* Pca2_1 Hf0.5Zr0.5O2 (101) slab in vacuum (8 cation layers), polarization along c, alternating Hf/Zr cation planes, biaxially strained by +3%, bare surfaces: r2SCAN+rVV10 (remark: not checked against measurements; it may have no barrier to the lower form; only metastable) ⟨M–O⟩ bond length of 2-coordinated O at the positive polar (P⁺) termination 2.01 Å, average Bader charge on O atoms bonded to 2 cations at the positively polarized surface -1.27 e, ⟨M–O⟩ bond length of 3-coordinated O at the positive polar (P⁺) termination 2.12 Å, average Bader charge on O atoms bonded to 3 cations at the positively polarized surface -1.33 e
* H_i defect in amorphous In-Ga oxide, cation ratio In:Ga = 1:1, S5 (180-atom structural model): HISS (remark: a learned potential made the glass; not checked against measurements) E_c − E(+1/-1) between the ground-state sites of the two charge states (q = -1: hydride only) -0.58 eV, (+1/-1) charge transition level below the conduction band minimum, between the most stable site of each charge state -0.46 eV
* baddeleyite-type HfO2, O-site H, Wyckoff position 4e, coordinated by 3 Hf and 1 O at an average distance of 2.19 Å: DD-RSH-CAM (remark: a charge may not be stable; this method missed its lab check on levels) ZPL position for hole capture by a center of charge 0 6.03 eV, reorganization energy for hole capture by the q = 0 defect 1.04 eV, average phonon energy for hole capture in charge state 0 66 meV, Huang–Rhys factor S (lower bound, hole capture, q = 0) 15.8, classical hole capture barrier from the configuration coordinate diagram (initial charge 0) 5.98 eV, vertical emission energy for radiative hole capture by the 0 state 4.99 eV
* amorphous Ga-Zn oxide (Ga:Zn = 1:1), O atom (of a hydroxyl; neighbours Ga at 1.97 Å (which has 5 O), Zn at 2.04 Å (5 O); H at 0.974 Å; 0.97 Å from the defect) at interstitial H (charge -1; as a hydroxyl; nearest metals Ga at 2.4 Å, Zn at 2.4 Å, Ga at 2.7 Å, Ga at 2.8 Å and Ga at 2.8 Å): r2SCAN ΔSCF (remark: a learned potential made the glass; metals trap two of the electrons, and in HSE06 such forms are almost never as stable as charge +1; includes a lasting rearrangement of the glass; without the cell's charged background, about 0.2 eV higher per unit of positive charge) O 1s core-level binding energy shift relative to the O average in the defect-free film 0.68 eV